Simulation summary

r²SCAN run on Al₃AsSb₂ (P6₃mc) finished: a = 4.238 Å, lattice constant c = 20.99 Å
HSE run on Na₂NiO₂Rb (100) (I4/mmm), 4.6 Å film finished: E_vac − E_CBM = 1.5 eV
HSE run on RhTi₂ (Cmcm) finished: DOS within ~0.2 eV of E_F = 0.552 states/eV per atom
HSE12 run on Ga₂Mn₅Zn (100) (I4/mmm), 3.8 Å film (remark: doubtful: the cells may be in different spin or electronic states, so their differences needn't come from the stated change) finished: E_vac − E_F = 4.1 eV
HSE03 run on ScAgGa, (100) film, about 9 Å thick ({11-20} on the underlying hexagonal axes) finished: E_vac − E_F = 4.3 eV
HSE run on LaMnNSi (P4/nmm), Vac_Si⁰ defect, 32-atom cell finished: DOS within ~0.4 eV of E_F = 0.338 states/eV per atom, spin polarization P close to the Fermi level = -17.24 %, total spin magnetic moment of the cell = 27.94 μ_B, maximum local spin moment = 3.851 μ_B
rev-vdW-DF2 run on Cd2Hg4Se3Te3 (Cm), neutral Hg vacancy (next to 1 Se and 3 Te), 36-atom cell, from the pure elements finished: defect formation enthalpy ΔH_f = 1.5 eV
r²SCAN run on HfIrRhSn (I-4m2), Ta_Hf defect, 1 in 8 finished: a = 4.219 Å, lattice constant c = 7.514 Å, mean distance between the dopant and its 12 nearest neighbours = 2.850 Å, relative variation of the volume per atom = -0.393 %
revTPSS run on Hf₃O₈Zr (Pmm2) finished: calculated widest band gap in the vicinity of the Fermi level = 4.547 eV, calculated electronic gap between occupied and empty levels = 4.547 eV
r²SCAN run on Hf₃In₃Rh₂ (P31m), Vac_In⁰ defect, 48-atom cell finished: DOS within ~0.4 eV of E_F = 0.451 states/eV per atom
r²SCAN run on F₆NiRh (P312) finished: Voigt–Reuss–Hill shear modulus = 43.44 GPa, Hill-averaged Young's modulus = 111.8 GPa, elastic stiffness c11 = 126.4 GPa, elastic stiffness c12 = 54.84 GPa, elastic stiffness c13 = 70.67 GPa, elastic stiffness c33 = 147.5 GPa
PBEsol+DMFT run on L21 Co₂FeGe, Zn_Ge defect, 1 in 8 finished: maximum dynamically screened moment of a d shell in the paramagnetic state = 2.576 μ_B, largest equal-time local magnetic moment of any d shell = 2.765 μ_B
HSE run on β-AuTi₃ (Pm-3n), Mn_Ti defect, 1 in 24 (remark: doubtful: the cells may be in different spin or electronic states, so their differences needn't come from the stated change) finished: DOS within ~0.4 eV of E_F = 0.462 states/eV per atom
GGA-PBEsol run on Cu₃O₄Ti (P2/m), Vac_Cu⁰ defect (site 3 of 3), 32-atom cell (remark: doubtful: the moment doesn't fit the electron count, so bands are partly filled on this k-mesh) finished: DOS within ~0.4 eV of E_F = 0.409 states/eV per atom, spin polarization P close to the Fermi level = -8.17 %, total spin magnetic moment of the cell = 2.512 μ_B, maximum local spin moment = 0.572 μ_B
HSEsol+SOC run on Ir₂Pt (100) (I4/mmm), 8.2 Å film finished: calculated E_g = 0.0 eV
HSE run on Ni3Zn4 (P63/m), neutral C interstitial, 28-atom cell, Ni-rich (remark: doubtful: it includes the strain energy of another functional's geometry) finished: defect formation enthalpy ΔH_f = 2.2 eV
LDA run on Ni₂ScZn (110) (P4/mmm), 4.4 Å film finished: E_vac − E_F = 4.1 eV
optB88-vdW run on HfN₇Zr₆ (I4/mmm) finished: DOS within ~0.4 eV of E_F = 0.328 states/eV per atom
r²SCAN run on In₃Rh₇ (P-1), Vac_In⁰ defect (next to 12 Rh), 30-atom cell finished: mean radial shift ⟨Δr⟩ of the defect's first neighbours (negative if inward) = -0.100 Å, largest displacement of a host atom = 0.150 Å
rMS-RPBEl run on V3AgS6 (R-3), (11-20) surface, 10.9 Å film (remark: doubtful: the cells may differ in a second way, such as a distortion that only some of them made, so their differences needn't come from the stated change) finished: DOS within ~0.2 eV of E_F = 0.405 states/eV per atom
r²SCAN run on Ru₃Sc₄Si, (110)-cut slab, about 9 Å thick (on the ordered crystal's own axes), with Ni for the outermost Ru finished: DOS within ~0.2 eV of E_F = 0.589 states/eV per atom
HSE run on Cu₃PdPt₂ (110) (P4/mmm), 5.8 Å film finished: DOS within ~0.2 eV of E_F = 0.352 states/eV per atom
SevenNet-l3i5 (machine-learned potential) run on Nb3Ni5Sb5 (C2) finished: Voigt–Reuss–Hill shear modulus = 29.55 GPa, Hill-averaged Young's modulus = 81.04 GPa, Poisson's ratio (Hill) = 0.371, speed of sound (longitudinal, polycrystalline) = 4.386 km s⁻¹, aggregate shear-wave velocity V_S = 1.985 km s⁻¹, θ_D from the mean sound velocity = 245.0 K
GGA-PBEsol run on Cu₃Ni₃Sn₂ (Pmmm), Co_Cu defect (next to 2 Cu, 6 Ni and 4 Sn), 1 in 12 (remark: doubtful) finished: total spin magnetic moment of the cell = 0.424 μ_B, maximum local spin moment = 0.336 μ_B
BEEF-vdW run on CoRuScZr (F-43m), Pd_Co defect, 1 in 8 finished: DOS within ~0.4 eV of E_F = 0.496 states/eV per atom, spin polarization P close to the Fermi level = 21.41 %, total spin magnetic moment of the cell = 2.908 μ_B, maximum local spin moment = 0.734 μ_B
HSE run on SeTe₃Zn₄ (P-43m), Sb_Zn defect, 1 in 16 finished: total spin magnetic moment of the cell = 1 μ_B, maximum local spin moment = 0.320 μ_B
HSE run on RbScTe₂ (11-20) (P6₃/mmc), 6.4 Å film finished: calculated lowest direct bandgap = 1.713 eV
HSE run on Ba₂InPPb, (010)-cut slab, about 10 Å thick (on the ordered crystal's own axes), with Ga for the outermost In finished: valence band maximum below the vacuum level = 3.3 eV
LDA run on CMgN₂ (010) (Pnma), 8.1 Å film (remark: doubtful: it includes the strain energy of another functional's geometry) finished: specific surface energy = 1.0 J/m^2
HSE run on AgCuHf₂ (110) (P4mm), 11.7 Å film finished: E_vac − E_F = 4.3 eV
GGA-PBEsol run on Ag₃InSn₂ (Cmcm) (remark: without LO-TO splitting) finished: highest Γ-point phonon frequency = 185 cm⁻¹
r²SCAN run on Ni₄P₂Sr (001) (P4₂/mnm), 7.0 Å film finished: E_vac − E_F = 3.5 eV